Calculated properties

G0W0@ωB97X-D3(BJ)//ωB97X-D3(BJ) predicts that gaseous Mg(OH)(dmap) (name: (1-dimethylamino-2-propoxo)(hydroxo)magnesium) has an electron binding energy of occupied level 1, numbered downward from the highest with degenerate levels taken together of 9.1 eV.
G0W0@ωB97X-D3(BJ)//ωB97X-D3(BJ) predicts that gaseous Al(OiPr)3 (name: triisopropoxoaluminium) has an electron binding energy of occupied level 1, numbered downward from the highest with degenerate levels taken together of 10.2 eV.